Computed values

cubic CaSn3 (space group Pm-3m, cubic) by r²SCAN (remark: the lattice has imaginary phonons at 295 K in one or more functionals) → unit cell dimension a 4.739 Å; vs experimental value: a = 4.732 Å (cubic)